When the (0 1 0) face of Ta4V [Fmmm] (film thickness 4.6 Å) is calculated with DFT-PBEsol, the mean NN distance is 2.647 angstrom, the slab thickness d between the centres of the outermost atoms is 2.181 angstrom and the minimum interatomic distance is 2.401 angstrom. We ran DFT-PBE on the (1 0 0) face of NiPtSi2 [Pmn2_1] (film thickness 10.6 Å) and found that its mean NN distance is 2.328 angstrom, its slab thickness d between the centres of the outermost atoms is 8.801 angstrom and its minimum interatomic distance is 2.233 angstrom. When the (1 1 0) face of Cu3Fe [P4/mmm] (film thickness 3.6 Å) is calculated with DFT-PBE, the mean NN distance is 2.475 angstrom, the slab thickness d between the centres of the outermost atoms is 1.752 angstrom and the minimum interatomic distance is 2.383 angstrom. When the (0 0 1) face of FeB-type SiTi [Pnma] (film thickness 7.5 Å) is calculated with DFT-PBE, the mean NN distance is 2.461 angstrom, the slab thickness d between the centres of the outermost atoms is 6.626 angstrom and the minimum interatomic distance is 2.371 angstrom. When the (10-10) face of B4 MgO (film thickness 5.7 Å) is calculated with DFT-PBEsol, the mean NN distance is 1.897 angstrom, the slab thickness d between the centres of the outermost atoms is 3.670 angstrom and the minimum interatomic distance is 1.885 angstrom. When the (1 0 0) face of B2NbSc [Pmn2_1] (film thickness 6.3 Å) is calculated with DFT-PBE, the mean NN distance is 2.046 angstrom, the slab thickness d between the centres of the outermost atoms is 5.072 angstrom and the minimum interatomic distance is 1.722 angstrom. We ran DFT-PBE on the (100) surface of Sr2HfZrO6 [I4/m] (11.6 Å film) and found that its mean NN distance is 2.131 angstrom, its slab thickness d between the centres of the outermost atoms is 10.66 angstrom and its minimum interatomic distance is 1.938 angstrom. We ran DFT-PBEsol on the (11-20) face of AlAsInP [P3m1] (film thickness 8.1 Å) and found that its mean NN distance is 2.425 angstrom, its slab thickness d between the centres of the outermost atoms is 7.010 angstrom and its minimum interatomic distance is 2.328 angstrom. When the (0 0 1) face of Si6VW2 [Immm] (film thickness 19.0 Å) is calculated with DFT-PBEsol, the mean NN distance is 2.552 angstrom, the slab thickness d between the centres of the outermost atoms is 17.32 angstrom and the minimum interatomic distance is 2.501 angstrom. When the (010) surface of SnGeTe2 [Cm] (4.3 Å film) is calculated with DFT (LDA) (remark: doubtful), the mean NN distance is 2.789 angstrom. We ran DFT-PBEsol on the (11-20) face of HfZr [P-6m2] (film thickness 4.8 Å) and found that its mean NN distance is 2.944 angstrom, its slab thickness d between the centres of the outermost atoms is 3.014 angstrom and its minimum interatomic distance is 2.911 angstrom. We ran DFT-PBE on the (1 0 0) face of AgAl [P2/m] (film thickness 13.5 Å) and found that its mean NN distance is 2.692 angstrom, its slab thickness d between the centres of the outermost atoms is 11.90 angstrom and its minimum interatomic distance is 2.619 angstrom.